We ran r²SCAN on the fcc Rh Σ3(112)[1-10] symmetric tilt GB with Ru solute (areal solute density 1.41 atoms/nm²) (remark: this method missed its lab check; the solute's site lies off the boundary plane) and found that its segregation energy at the most favorable segregation site, referenced to the lowest-energy bulk Rh site (negative means segregation is favorable) is -0.02 eV.